{"compound": "Si(100)-(2×1), with one F on each dimer atom", "system": "etch step (*Si)2(*SiF)CF + F(g) → (*Si)2CF2 + *SiF• (F• breaking the C-Si dimer bond, from the C side; C in place of the reacting Si atom), 1.18 nm² cell", "method": "HSE06-D3(BJ)//r²SCAN+rVV10", "remark": "not checked against measurements; other bonds change too", "product energy with respect to the separated reactants [eV]": -4.33}